B3LYP-D4/C-PCM predicts that the first intermediate in the aqueous cleavage of the Si-O bond of Si(NH2)3-OSiH3 (a cluster model of silicon oxynitride) by acid hydrolysis with H3O⁺ (3 further explicit waters, etchant at 1 mol/L, associative path; at this point: adduct) has a length of the Si–O bond to the leaving group of 1.660 Å.
B3LYP-D4/C-PCM gives the intermediate in the aqueous cleavage of the Si-O bond of Si(OH)2(O⁻)-OSiH3 (a cluster model of SiO2 in an alkali) by H3PO4 (3 further explicit waters, etchant at 1 mol/L, associative path; at this point: adduct) a length of the Si–O bond to the leaving group of 1.736 Å.
B3LYP-D4/C-PCM gives the first intermediate in the aqueous cleavage of the Si-O bond of Si(OSiH3)F2-OSiH3 (a cluster model of SiO2) by water (3 further explicit waters, in pure water, associative path; at this point: adduct) a length of the Si–O bond to the leaving group of 1.644 Å.
B3LYP-D4/C-PCM gives the fifth transition state in the aqueous cleavage of the Si-O bond of SiF3-OSi(OH)3 (a cluster model of SiO2) by NH3 (3 further explicit waters, etchant at 1 mol/L, associative path; at this point: Si-O breaks) a length of the Si–O bond to the leaving group of 2.592 Å and a magnitude of the unstable-mode frequency of 59 cm-1.
B3LYP-D4/C-PCM gives the third transition state in the aqueous cleavage of the Si-O bond of Si(CH2Cl)(OH)2-OSiH3 (a cluster model of a low-k film or a silane's monolayer) by water (3 further explicit waters, in pure water, associative path; at this point: Si-O breaks) a length of the Si–O bond to the leaving group of 2.267 Å and a magnitude of the unstable-mode frequency of 131 cm-1.
B3LYP-D4/C-PCM gives the second intermediate in the aqueous cleavage of the Si-O bond of SiF2-O in the ring SiF2O(SiH2O) (a cluster model of strained SiO2) by HF (3 further explicit waters, etchant at 1 mol/L, associative path; at this point: adduct) a length of the Si–O bond to the leaving group of 1.731 Å.
B3LYP-D4/C-PCM predicts that the second transition state in the aqueous cleavage of the Si-O bond of SiH-O at a corner of the cage Si4O6, whose other corners bear H (a cluster model of hydrogen silsesquioxane) by HF with H3O⁺ (3 further explicit waters, etchant at 1 mol/L, its parts already together, associative path; at this point: Si-O breaks and 2 H transfers) has a length of the Si–O bond to the leaving group of 2.025 Å and a magnitude of the unstable-mode frequency of 274 cm-1.
B3LYP-D4/C-PCM predicts that the first transition state in the aqueous cleavage of the Si-O bond of SiF-O at a corner of the cage Si4O6, whose other corners bear H (a cluster model of SiO2) by water (3 further explicit waters, in pure water, associative path; at this point: Si-O forms) has a length of the Si–O bond to the leaving group of 1.644 Å, a magnitude of the unstable-mode frequency of 71 cm-1, a Si-O distance (forming bond) of 2.552 Å and an angle between the forming bond and the leaving-group bond of 77 degrees.
B3LYP-D4/C-PCM gives the intermediate in the aqueous cleavage of the Si-O bond of Si(OSiH3)3-OH (a cluster model of SiO2) by H2O2 (keeping its O-O bond) (3 further explicit waters, etchant at 1 mol/L, associative path; at this point: adduct) a length of the Si–O bond to the leaving group of 1.883 Å.
B3LYP-D4/C-PCM gives the transition state in the aqueous cleavage of the Si-O bond of Si(CH3)3-OSiH3 (a cluster model of a low-k organosilicate) by water (helped by H3PO4) (3 further explicit waters, etchant at 1 mol/L, direct path with no adduct; at this point: Si-O forms, Si-O breaks and 2 H transfers) a length of the Si–O bond to the leaving group of 2.260 Å, a magnitude of the unstable-mode frequency of 86 cm-1, a Si-O distance (forming bond) of 1.919 Å and an angle between the forming bond and the leaving-group bond of 178 degrees.
B3LYP-D4/C-PCM predicts that the fourth transition state in the aqueous cleavage of the Si-O bond of SiF3-OAs(OH)2 (a cluster model of arsenic-doped oxide) by acid hydrolysis with H3O⁺ (3 further explicit waters, etchant at 1 mol/L, associative path; at this point: Si-O breaks) has a length of the Si–O bond to the leaving group of 2.185 Å and a magnitude of the unstable-mode frequency of 154 cm-1.
B3LYP-D4/C-PCM gives the first transition state (TS1) along the pathway by which NH3 breaks the Si–O bond of Si(OSiH3)2F-OSiH3 (a cluster representing SiO2) in water (3 further explicit waters, etchant at 1 mol/L, associative path; at this point: Si-N forms) a length of the Si–O bond to the leaving group of 1.635 Å, a magnitude of the unstable-mode frequency of 160 cm-1, a Si-N distance (forming bond) of 2.499 Å and an angle between the forming bond and the leaving-group bond of 78 degrees.
B3LYP-D4/C-PCM predicts that the second intermediate in the aqueous cleavage of the Si-O bond of SiF3-OAs(OH)2 (a cluster model of arsenic-doped oxide) by acid hydrolysis with H3O⁺ (3 further explicit waters, etchant at 1 mol/L, associative path; at this point: adduct) has a length of the Si–O bond to the leaving group of 1.671 Å.
B3LYP-D4/C-PCM gives the first transition state in the aqueous cleavage of the Si-O bond of Si(CH3)(OH)2-OSiH3 (a cluster model of a low-k organosilicate) by water (helped by NH4⁺) (3 further explicit waters, etchant at 1 mol/L, associative path; at this point: Si-O forms and 2 H transfers) a length of the Si–O bond to the leaving group of 1.817 Å, a magnitude of the unstable-mode frequency of 652 cm-1, a Si-O distance (forming bond) of 1.823 Å and an angle between the forming bond and the leaving-group bond of 172 degrees.
ωB97X-D3(BJ) gives the gas-phase reaction SiH2I2 + CH3OH → SiHI2OCH3 + H2 a r(Si–O) for the bond formed in the first product of 1.62 Å, a Mayer bond index for the Si-O bond formed in the first product of 1.27, a q_Hirshfeld(Si) in product 1 of 0.32 e, a bond length d_H-H (new bond in product 2) of 0.76 Å and a MBO of the newly formed H–H bond in the second product of 1.00.
B3LYP-D4/C-PCM gives the second transition state in the aqueous cleavage of the Si-O bond of Si(OSiH3)F2-OSiH3 (a cluster model of SiO2) by HF2⁻ with NH4⁺ (3 further explicit waters, etchant at 1 mol/L, its parts already together, associative path; at this point: Si-F forms and 3 H transfers) a length of the Si–O bond to the leaving group of 1.722 Å, a magnitude of the unstable-mode frequency of 142 cm-1, a Si-F distance (forming bond) of 2.377 Å and an angle between the forming bond and the leaving-group bond of 82 degrees.
B3LYP-D4/C-PCM gives the first intermediate in the aqueous cleavage of the Si-O bond of SiF3-OSiH3 (a cluster model of SiO2) by water (helped by NH4⁺) (3 further explicit waters, etchant at 1 mol/L, associative path; at this point: adduct) a length of the Si–O bond to the leaving group of 1.660 Å.
B3LYP-D4/C-PCM gives the second transition state in the aqueous cleavage of the Si-O bond of Si(NH2)3-OSiH3 (a cluster model of silicon oxynitride) by HF (3 further explicit waters, etchant at 1 mol/L, associative path; at this point: 2 H transfers) a length of the Si–O bond to the leaving group of 1.728 Å and a magnitude of the unstable-mode frequency of 494 cm-1.
B3LYP-D4/C-PCM gives the third intermediate in the aqueous cleavage of the Si-O bond of Si(OSiH3)(OH)F-OSiH3 (a cluster model of SiO2) by water (helped by H3PO4) (3 further explicit waters, etchant at 1 mol/L, associative path; at this point: adduct) a length of the Si–O bond to the leaving group of 1.913 Å.
ωB97X-D3(BJ) predicts that gaseous Si(OH)3⁺ (singlet, cation of: trihydroxosilicon) has a distance from the silicon centre to a ligand oxygen atom of 1.566 Å and an O–Si–O valence angle of 120 degrees.
B3LYP-D4/C-PCM gives the first transition state in the aqueous cleavage of the Si-O bond of SiF3-OPO(OH)2 (a cluster model of phosphosilicate glass) by OH⁻ (3 further explicit waters, etchant at 1 mol/L, associative path; at this point: Si-O forms and H transfer) a length of the Si–O bond to the leaving group of 1.606 Å, a magnitude of the unstable-mode frequency of 169 cm-1, a Si-O distance (forming bond) of 2.311 Å and an angle between the forming bond and the leaving-group bond of 82 degrees.
B3LYP-D4/C-PCM gives the third intermediate in the aqueous cleavage of the Si-O bond of Si(OH)F2-OSiH3 (a cluster model of SiO2) by water (helped by NH4⁺) (3 further explicit waters, etchant at 1 mol/L, associative path; at this point: adduct) a length of the Si–O bond to the leaving group of 1.913 Å.
B3LYP-D4/C-PCM gives the third TS in the Si-O bond-breaking reaction between H2F3⁻(aq) and the SiO2 model cluster SiF3-OSiH3 (3 further explicit waters, etchant at 1 mol/L, associative path; at this point: H transfer) a length of the Si–O bond to the leaving group of 1.831 Å and a magnitude of the unstable-mode frequency of 437 cm-1.
B3LYP-D4/C-PCM gives the second transition state in the aqueous cleavage of the Si-O bond of Si(NHSiH3)(OSiH3)(OH)-OSiH3 (a cluster model of silicon oxynitride) by water (helped by H3PO4) (3 further explicit waters, etchant at 1 mol/L, associative path; at this point: 2 H transfers) a length of the Si–O bond to the leaving group of 1.640 Å and a magnitude of the unstable-mode frequency of 497 cm-1.
B3LYP-D4/C-PCM gives the first intermediate in the aqueous cleavage of the Si-O bond of Si(OH)2-O in the ring Si(OH)2O(SiH2O)3 (a cluster model of SiO2) by acid hydrolysis with H3O⁺ (3 further explicit waters, etchant at 1 mol/L, associative path; at this point: adduct) a length of the Si–O bond to the leaving group of 1.707 Å.
B3LYP-D4/C-PCM predicts that the first transition state in SiO2 etching by aqueous H3PO4 with H3O⁺, modeled as Si-O bond breaking in the Si(OH)2F-OSiH3 cluster (3 further explicit waters, etchant at 1 mol/L, its parts already together, associative path; at this point: Si-O forms) has a length of the Si–O bond to the leaving group of 1.621 Å, a magnitude of the unstable-mode frequency of 133 cm-1, a Si-O distance (forming bond) of 2.240 Å and an angle between the forming bond and the leaving-group bond of 82 degrees.
B3LYP-D4/C-PCM gives the second intermediate in the aqueous cleavage of the Si-O bond of Si(OH)3-OPO(OH)2 (a cluster model of phosphosilicate glass) by water (helped by H3PO4) (3 further explicit waters, etchant at 1 mol/L, associative path; at this point: adduct) a length of the Si–O bond to the leaving group of 1.815 Å.
B3LYP-D4/C-PCM gives the first transition state in the aqueous cleavage of the Si-O bond of Si(OPO(OH)2)(OSiH3)2-OSiH3 (a cluster model of SiO2) by HF with H3O⁺ (3 further explicit waters, etchant at 1 mol/L, its parts already together, associative path; at this point: Si-F forms and H transfer) a length of the Si–O bond to the leaving group of 1.686 Å, a magnitude of the unstable-mode frequency of 177 cm-1, a Si-F distance (forming bond) of 2.257 Å and an angle between the forming bond and the leaving-group bond of 178 degrees.
B3LYP-D4/C-PCM predicts that the first transition state in the aqueous cleavage of the Si-O bond of Si(OSiH3)F2-OSiH3 (a cluster model of SiO2) by water (helped by H3PO4) (3 further explicit waters, etchant at 1 mol/L, associative path; at this point: Si-O forms) has a length of the Si–O bond to the leaving group of 1.617 Å, a magnitude of the unstable-mode frequency of 81 cm-1, a Si-O distance (forming bond) of 2.160 Å and an angle between the forming bond and the leaving-group bond of 81 degrees.
B3LYP-D4/C-PCM predicts that the third transition state in the aqueous cleavage of the Si-O bond of Si(OH)3-OSiH3 (a cluster model of SiO2) by water (helped by H3PO4) (3 further explicit waters, etchant at 1 mol/L, associative path; at this point: H transfer) has a length of the Si–O bond to the leaving group of 1.889 Å and a magnitude of the unstable-mode frequency of 271 cm-1.
B3LYP-D4/C-PCM gives the first transition state in the aqueous cleavage of the Si-O bond of Si(OSi(OH)3)2(OH)-OSi(OH)3 (a cluster model of SiO2) by acid hydrolysis with H3O⁺ (3 further explicit waters, etchant at 1 mol/L, associative path; at this point: Si-O forms) a length of the Si–O bond to the leaving group of 1.708 Å, a magnitude of the unstable-mode frequency of 115 cm-1, a Si-O distance (forming bond) of 2.320 Å and an angle between the forming bond and the leaving-group bond of 177 degrees.
B3LYP-D4/C-PCM predicts that the second transition state in the aqueous cleavage of the Si-O bond of Si(NHSiH3)2(OH)-OSiH3 (a cluster model of silicon oxynitride) by acid hydrolysis with H3O⁺ (3 further explicit waters, etchant at 1 mol/L, associative path; at this point: 3 H transfers) has a length of the Si–O bond to the leaving group of 1.660 Å and a magnitude of the unstable-mode frequency of 513 cm-1.